P42/nmc-phase Hf0.5Zr0.5O2 whose cation sites are 6.25% Ba and whose O sites are 3.12% vacant, the vacancies compensating the dopant, film constrained in plane to the (001) net of the polar phase, biaxially strained by +2%, own lowest-energy orientation, alloy modeled by one Hf15Zr15Ba2O62 SQS / r2SCAN+rVV10 (remark: the tetragonal cell is distorted, and is tetragonal only on average) / mean bond distance of O to its bonded neighbours 2.141 Å
tetragonal P42/nmc HfO2 with Si and Ti substituting 3.12% and 3.12% of the cations, respectively, fully relaxed, single Hf30SiTiO64 SQS / r2SCAN+rVV10 (remark: the tetragonal cell is distorted, and is tetragonal only on average) / mean bond distance of O to its bonded neighbours 2.089 Å